First-principles data

CHOH adsorbate on Mo(110) precovered with acetylacetonate (acac) at an areal density of 2.3 nm⁻², 1.75 nm² cell, acac: acetylacetonate | r²SCAN+rVV10//rev-vdW-DF2 (remark: the same calculation in rev-vdW-DF2 missed its lab check on clean surfaces; an adsorbed state may be short-lived; the layer has a lower arrangement that the search missed; the clean surface's cell may differ in width) | change in adsorption energy from the clean surface (positive if weaker) 0.13 eV
α-cristobalite SiO2(101) with 4.9 single silanols per nm², band of the O-H stretch of OH bonded to Si (one mode per cell) at the reacting site before the step O-SiMe3* + MgCp2 → O-Mg(C5H5)* + Si(C5H5)Me3 (earlier: SiMe3(NMe2) binds at O-H and loses NMe2 as HNMe2), 1.6 nm² cell | r²SCAN+rVV10 | mean length of the stretching bonds 0.963 Å | Cartesian force constant between the bond's two atoms (along the bond) 48.9 eV/Å²
interstitial Zr in amorphous MoN, optimized from starting points in the largest free-volume pockets, avg. over sites | PBEsol on r²SCAN geometries (remark: not checked against measurements; a learned potential made the glass; the glass settled further at some sites) | solution energy (against bulk Zr) -2.73 eV
parallel bilayer of GaSe-type AlS midway between AbbA BccB and AbbA CaaC stacking, stacking sequence read from the bottom up, capital letters denote anions | HSE06-D3(BJ) on r²SCAN+rVV10 geometries (remark: not checked against measurements; sensitive to the layer spacing, which this method didn't relax) | energy relative to AbbA BccB stacking 15.83 meV per unit cell
Zr-doped Zn2SnO4 (P4122) with 3.12% of the Zn sites substituted (7.7×10²⁰ cm⁻³), r2SCAN cell dimensions of the dopant-free crystal, periodic neutral dopants on 6-coordinate sites with O ligands, local point group 2, spin-orbit effects excluded | DFT-r2SCAN (remark: not checked against measurements; another form is close in energy, and other methods may prefer it) | shift of the valence band edge on doping (aligned at the host's cores) -0.016 eV | spectral weight kept by the valence band edge 86 % | share of the valence band edge on Zr 0.0 % | shift of the conduction band edge on doping (aligned at the host's cores) -0.045 eV | spectral weight kept by the conduction band edge 98 % | share of the conduction band edge on Zr 0.6 %
ferroelectric Ta<sub>2</sub>Bi<sub>2</sub>SrO<sub>9</sub>, Ir substitutional on Bi | r²SCAN with HSE06 band edges (remark: the carriers may be the host's own; a charge may not be stable; a further charge may be stable) | highest stable charge 6 e
wurtzite GaN (P63mc), As on N's site next to Fe on Ga's site, in its lowest form at each charge | DFT-r2SCAN (remark: not checked against measurements) | relaxation volume (charge +1, Fermi level at the valence band top) 15.7 Å³ | relaxation volume (charge +1, Fermi level at the conduction band bottom) 21.4 Å³ | slope of the formation energy with tensile biaxial strain in the (001) plane (charge +1, Fermi level at the valence band top) -419 meV/% | slope of the formation energy with tensile strain under uniaxial stress along [100] (charge +1, Fermi level at the valence band top) -142 meV/%
diamond-cubic Ge (Fd-3m), Tc on Ge's site, net spin 1 μB at charge 0 and 0 μB at charge -1 | DFT-HSE06 | mass-weighted displacement ΔQ between the charge states (0/-1) 1.04 amu^½ Å | largest displacement of an atom between the charge states (0/-1) 0.04 Å
Si0.5Ge0.5(100) slab with one Si-bound OH and one Ge-bound H per dimer, alternating between the two sides of the row, C atom (in C2H5Zn; bonded to 3 H and C) of the adsorbed product of the step O-H* + ZnEt2 → O-ZnEt* + C2H6, surface coverage 0.82 nm⁻² | r²SCAN on r²SCAN+rVV10 geometries (remark: one random arrangement of the alloy; the product may have lower forms) | Bader charge of C (ground state) 0.07 e | Bader charge of C (with the core hole, counting its charge) -1.09 e | adsorbate's gain of Bader electrons with the core hole (which overstates the charge transfer) 0.13
a-SiBCN containing 8 at.% H (Si28B24N54C8H10 cell), reaction Si-C + CH3OH → Si-OCH3 + H-C of one molecule with one Si-C bond, mean from a sample of 3 typical bonds | r²SCAN+rVV10 (remark: this method missed its lab check on reaction energies; the glass is a bond-switching model; this glass's gap and easiest reactions may be those of defects; many such bonds gave no path; at some sites the attacked bond doesn't fully break) | reaction energy (from the free gas and the empty glass, negative if favourable) 2.82 eV
reaction Ti(N(CH3)2)3(Cp)* → Ti(N(CH3)2)2(Cp)* + N(CH3)2* on Si-terminated C54-TiSi2(111) precovered with 17.6 Ti per nm², simulation cell of 1.82 nm² in the surface plane | RPBE//rev-vdW-DF2 (remark: the surface itself rearranges; it binds differently on the clean surface) | energy of the transition state less that on the clean surface, both relative to the gas -1.36 eV
amorphous oxide with a metal composition of In:Ga:Zn = 1:4:1, O atom (bonded to 3 Ga at 1.84 to 1.90 Å), melt-quench model no. 8, without defects | r²SCAN with semicore states (remark: such values missed their lab check; a learned potential made the glass) | quadrupole coupling C_Q of ¹⁷O 6.27 MHz